| Crystal | Space group | experiment | Theory | Remark | ΔE_f [eV per atom] |
|---|---|---|---|---|---|
| In2SSb2SeTe4 | Imm2 | - | PBE | doubtful: it includes the strain energy of another functional's geometry | -0.1 |
| FO3SbV | P21/c | - | PBE+U | - | -2.3 |
| fluorite-type O2Sn | Fm-3m | O2Sn (tetragonal, P42/mnm): formation enthalpy -577.63 kJ/mol (298 K) | PBE | - | -1.3 |
| MoS4Ta | Pm | - | PBE+D3(BJ) | - | -1.1 |
| BaO6PbS | F-43m | - | MACE-MPA-0 (machine-learned potential) | - | -1.2 |
| Zr2CS2 | I4/mmm | - | LDA | - | -0.9 |
| MoP4Ta2W | P3m1 | - | rSCAN | doubtful: it includes the strain energy of another functional's geometry | -0.8 |
| C2CdGaMn6 | P4/mmm | - | SevenNet-0 (machine-learned potential) | - | -0.1 |
| CaCl6Mg2 | C2/m | - | PBEsol+D3(BJ) | doubtful: it includes the strain energy of another functional's geometry | -2.2 |
| GaORbSe | Pmm2 | - | PW91 | doubtful: it includes the strain energy of another functional's geometry | -1.1 |
| GeSi9 | I-4 | - | PBEsol | - | 0.0 |
| Ni3Pt | R-3m | - | PBE | - | 0.0 |
| GdCo2SnGe | I4mm | - | PET-OMat-S (machine-learned potential) | - | -0.4 |
| γ-GeTe | Pnma | GeTe (R3m): formation enthalpy -7.8 kcal/mol, or -0.169 eV/atom (298 K) | r²SCAN | doubtful: it includes the strain energy of another functional's geometry | 0.0 |
| Ge2Se3Sn2Te | P4/mmm | - | PET-OMAD-S (machine-learned potential) | - | -0.3 |
| BiClLiP | Pmn21 | - | PET-MAD-S 1.6 (machine-learned potential) | - | -0.9 |
| Co6TaTi | P4/mmm | - | MACE-MPA-0 (machine-learned potential) | - | -0.3 |
| As2NbO10Ta | Pm | - | PBEsol | - | -1.9 |
| wurtzite AlAs | - | AlAs (F-43m): formation enthalpy -27 kcal/mol | PBEsol | - | -0.4 |
| ClO4SmY2 | P4/mmm | - | PBE | - | -3.1 |
| Ge5Sn3 | Cm | - | PBE | - | 0.1 |
| Pd2GaAl3 | Fmm2 | - | PET-OMat-S (machine-learned potential) | - | -0.5 |
| HgSeSnTe | Pmn21 | - | rev-vdW-DF2 | - | -0.2 |
| AgAuCl2O8 | R3m | - | MACE-MPA-0+D3(BJ) (machine-learned potential) | - | 0.1 |
| CoFe6Ni | Amm2 | - | PET-OMat-S (machine-learned potential) | - | 0.0 |
| Au2CuPd3Sn6 | P-3m1 | - | revPBE | - | -0.3 |
| AsBi2ClLu2 | P3m1 | - | MACE-MPA-0 (machine-learned potential) | doubtful: it includes the strain energy of another functional's geometry | -0.7 |
| CoPdNi2Ge4 | Pm | - | MACE-MPA-0 (machine-learned potential) | - | -0.3 |
| ClNbSb | P3m1 | - | PBE+D3(BJ) | - | -0.6 |
| GaAlN2 | Cm | - | r²SCAN | doubtful: it includes the strain energy of another functional's geometry | -1.1 |
| Na2TaNbO6 | Amm2 | - | LDA | - | -2.7 |
| In2Ga2P3As | R3m | - | r²SCAN | - | -0.4 |